Calculated properties

| Crystal | Case | Theory | Remark | Result |
|---|---|---|---|---|
| thermal ALD of W on W(110) from WBr5, then Si2H6 | doses: 10 Pa for 2 s then 100 Pa for 10 s, with 5 s purges | a mean-field microkinetic model on RPBE//rev-vdW-DF2 (worse than guessing on published processes) | this model missed its lab check | minimum ALD-window substrate temperature (50–400 °C scanned) 50 °C; highest temperature of the ALD window, scanned from 50 to 400 °C 400 °C |
| Co(CH₂CHCH₂)(CO)₃/O₂ thermal ALD process for Co on Co(0001) | doses: 10 Pa for 2 s then 100 Pa for 10 s, with 5 s purges | a mean-field microkinetic model on r²SCAN+rVV10//rev-vdW-DF2 (worse than guessing on published processes) | this model missed its lab check; the growth of metal is probably false, as such processes give oxides; the model has no sink for the precursor's carbon, so any that stays limits growth; saturation is unsure, as dense layers rebuild the surface | minimum ALD-window substrate temperature (50–400 °C scanned) 125 °C |
| thermal ALD of CoSi₂ on Si-terminated CoSi₂(111) using Co₂(CO)₈ and then SiH₄ | doses: 10 Pa for 2 s then 100 Pa for 10 s, with 5 s purges | a mean-field microkinetic model on RPBE//rev-vdW-DF2 (worse than guessing on published processes) | this model missed its lab check; growth from the precursor alone may be false; the model has no sink for the precursor's carbon, so any that stays limits growth | minimum ALD-window substrate temperature (50–400 °C scanned) 275 °C |
| thermal ALD of NiAl on Al-terminated NiAl(100) from Ni(tmeda)Cl2, then Al(C2H5)3 | doses: 10 Pa for 2 s then 100 Pa for 10 s, with 5 s purges, tmeda: tetramethylethylenediamine | a mean-field microkinetic model on RPBE//rev-vdW-DF2 (worse than guessing on published processes) | this model missed its lab check; the window may not be saturated; growth from the precursor alone may be false; the precursor already loosens a ligand as it lands; the model has no sink for the precursor's carbon, so any that stays limits growth; the precursor may be bound too weakly, as this method favours another spin; a dose's limit may be the assumed depth at some temperatures | minimum ALD-window substrate temperature (50–400 °C scanned) 150 °C |
| Ni(CH₂CHCH₂)₂/O₂ thermal ALD process for Ni on Ni(111) | doses: 10 Pa for 2 s then 100 Pa for 10 s, with 5 s purges | a mean-field microkinetic model on r²SCAN+rVV10//rev-vdW-DF2 (worse than guessing on published processes) | this model missed its lab check; the growth of metal is probably false, as such processes give oxides; the model has no sink for the precursor's carbon, so any that stays limits growth; saturation is unsure, as dense layers rebuild the surface | minimum ALD-window substrate temperature (50–400 °C scanned) 225 °C |
| Rh growth on Rh(111) by thermal ALD with alternating pulses of Rh(C₂H₄)₂(acac) and H₂ | doses: 10 Pa for 2 s then 100 Pa for 10 s, with 5 s purges, acac: acetylacetonate | a mean-field microkinetic model on optB88-vdW//rev-vdW-DF2 (worse than guessing on published processes) | this model missed its lab check; the model has no sink for the precursor's carbon, so any that stays limits growth | minimum ALD-window substrate temperature (50–400 °C scanned) 175 °C |